{"formula": "ScAgCdAl", "sg": "No. 216", "xc": "PBEsol", "near-Fermi-level density of states (DOS, window half-width ≈ 0.2 eV) [states/eV per atom]": 0.379, "Fermi velocity averaged over the Fermi surface [10⁵ m/s]": 6.383}
{"formula": "C40 NbSi2(0001) slab", "case": "4.4 Å thick film", "xc": "RPBE", "near-Fermi-level density of states (DOS, window half-width ≈ 0.2 eV) [states/eV per atom]": 0.612}
{"formula": "PtNiGeSi", "sg": "P21", "case": "(100) surface, 14.6 Å film", "xc": "r2SCAN", "near-Fermi-level density of states (DOS, window half-width ≈ 0.2 eV) [states/eV per atom]": 0.425}
{"formula": "LuNbSe6", "sg": "No. 6", "case": "two-dimensional crystal, thickness of 2 layers", "xc": "WC", "remark": "doubtful", "near-Fermi-level density of states (DOS, window half-width ≈ 0.2 eV) [states/eV per atom]": 0.239}
{"formula": "CrSi2-type TaGe2", "xc": "PBE", "near-Fermi-level density of states (DOS, window half-width ≈ 0.2 eV) [states/eV per atom]": 0.382}
{"formula": "VSiC2", "sg": "No. 156", "xc": "PBEsol", "near-Fermi-level density of states (DOS, window half-width ≈ 0.2 eV) [states/eV per atom]": 0.423, "G_VRH [GPa]": 92.80, "Young's modulus E in the Hill approximation [GPa]": 243.5, "C11 [GPa]": 379.4, "C12 [GPa]": 130.5, "C13 [GPa]": 137.4}
{"formula": "delafossite PdCoO2(11-20) slab", "sg": "No. 166", "case": "4.2 Å thick film", "xc": "PBEsol", "near-Fermi-level density of states (DOS, window half-width ≈ 0.2 eV) [states/eV per atom]": 0.859}
{"formula": "MoRu(11-20) slab", "sg": "No. 187", "case": "8.2 Å thick film", "xc": "PBE", "near-Fermi-level density of states (DOS, window half-width ≈ 0.2 eV) [states/eV per atom]": 0.949}
{"formula": "Nb2AsP(010) slab", "sg": "No. 44", "case": "8.5 Å thick film", "xc": "PBE", "near-Fermi-level density of states (DOS, window half-width ≈ 0.2 eV) [states/eV per atom]": 0.702}
{"formula": "WMo2(11-20) slab", "sg": "No. 164", "case": "6.7 Å thick film", "xc": "PBE", "remark": "doubtful", "near-Fermi-level density of states (DOS, window half-width ≈ 0.2 eV) [states/eV per atom]": 0.911}
{"formula": "HfRh3", "sg": "Pm-3m", "case": "(111) surface, 9.1 Å film", "xc": "optB88-vdW", "near-Fermi-level density of states (DOS, window half-width ≈ 0.2 eV) [states/eV per atom]": 1.042}
{"formula": "Pt2GeSi", "case": "thin film exposing the (100) face, thickness: approx. 7 Å, indexing: ordered cell", "xc": "r2SCAN+SOC", "near-Fermi-level density of states (DOS, window half-width ≈ 0.2 eV) [states/eV per atom]": 0.394}
{"formula": "C16 Zr2Fe(101) slab", "case": "4.2 Å thick film", "xc": "r2SCAN", "near-Fermi-level density of states (DOS, window half-width ≈ 0.2 eV) [states/eV per atom]": 1.188}
{"formula": "Zr2CN(010) slab", "sg": "No. 12", "case": "6.6 Å thick film", "xc": "RPBE", "near-Fermi-level density of states (DOS, window half-width ≈ 0.2 eV) [states/eV per atom]": 0.530}
{"formula": "CoTe2(010) slab", "sg": "No. 58", "case": "9.3 Å thick film", "xc": "r2SCAN", "near-Fermi-level density of states (DOS, window half-width ≈ 0.2 eV) [states/eV per atom]": 0.548}
{"formula": "CuSnO2", "sg": "P4mm", "case": "sheet, 1 layer", "xc": "LDA", "remark": "doubtful", "near-Fermi-level density of states (DOS, window half-width ≈ 0.2 eV) [states/eV per atom]": 0.252}
{"formula": "MgCu(110) slab", "sg": "No. 99", "case": "8.8 Å thick film", "xc": "PBEsol", "near-Fermi-level density of states (DOS, window half-width ≈ 0.2 eV) [states/eV per atom]": 0.377}
{"formula": "CrSn2", "case": "thin film exposing the (0001) face, thickness: approx. 10 Å", "xc": "PBE", "near-Fermi-level density of states (DOS, window half-width ≈ 0.2 eV) [states/eV per atom]": 0.795, "spin polarization near E_F [%]": 4.42, "maximum local spin moment [Bohr magnetons]": 3.151}
{"formula": "TaNbN(11-20) slab", "sg": "No. 156", "case": "7.7 Å thick film", "xc": "PW91", "near-Fermi-level density of states (DOS, window half-width ≈ 0.2 eV) [states/eV per atom]": 0.608}
{"formula": "YNi2Si2", "sg": "No. 139", "xc": "LDA", "near-Fermi-level density of states (DOS, window half-width ≈ 0.2 eV) [states/eV per atom]": 0.597}
{"formula": "FeOCl", "sg": "Pmmn", "case": "sheet, 3 layers", "xc": "optB88-vdW", "remark": "not the ground state", "near-Fermi-level density of states (DOS, window half-width ≈ 0.2 eV) [states/eV per atom]": 0.854, "spin polarization near E_F [%]": -47.06, "maximum local spin moment [Bohr magnetons]": 3.829}
{"formula": "WC-type NbN(11-20) slab", "case": "8.8 Å thick film", "xc": "PBEsol", "near-Fermi-level density of states (DOS, window half-width ≈ 0.2 eV) [states/eV per atom]": 0.527}
{"formula": "Ti2InC(11-20) slab", "sg": "No. 194", "case": "6.2 Å thick film", "xc": "PBEsol", "near-Fermi-level density of states (DOS, window half-width ≈ 0.2 eV) [states/eV per atom]": 0.861}
{"formula": "InCu3O2", "sg": "R-3m", "xc": "PBE+D3", "near-Fermi-level density of states (DOS, window half-width ≈ 0.2 eV) [states/eV per atom]": 0.084}
{"formula": "ZrPtSi2", "sg": "No. 31", "xc": "PBEsol", "near-Fermi-level density of states (DOS, window half-width ≈ 0.2 eV) [states/eV per atom]": 0.285}
{"formula": "YB12(001) slab", "sg": "No. 225", "case": "7.5 Å thick film", "xc": "PBE", "near-Fermi-level density of states (DOS, window half-width ≈ 0.2 eV) [states/eV per atom]": 0.324}
{"formula": "monoclinic Nb6C5(110) slab", "case": "9.0 Å thick film", "xc": "PBE", "near-Fermi-level density of states (DOS, window half-width ≈ 0.2 eV) [states/eV per atom]": 0.495}
{"formula": "Pr2O2Se", "sg": "P-3m1", "xc": "optB88-vdW+U", "near-Fermi-level density of states (DOS, window half-width ≈ 0.2 eV) [states/eV per atom]": 1.656, "spin polarization near E_F [%]": 100, "maximum local spin moment [Bohr magnetons]": 1.926}
{"formula": "marcasite FeTe2", "sg": "Pnnm", "xc": "AM05", "near-Fermi-level density of states (DOS, window half-width ≈ 0.2 eV) [states/eV per atom]": 0.147}
{"formula": "1T-TaS2", "sg": "No. 164", "case": "two-dimensional crystal, thickness of 4 layers", "xc": "LDA", "near-Fermi-level density of states (DOS, window half-width ≈ 0.2 eV) [states/eV per atom]": 0.531}
{"formula": "PtPdGe2", "sg": "No. 31", "xc": "PBE", "near-Fermi-level density of states (DOS, window half-width ≈ 0.2 eV) [states/eV per atom]": 0.280}
{"formula": "CsCl-type RuSi(110) slab", "case": "8.3 Å thick film", "xc": "PBE", "remark": "doubtful", "near-Fermi-level density of states (DOS, window half-width ≈ 0.2 eV) [states/eV per atom]": 0.489}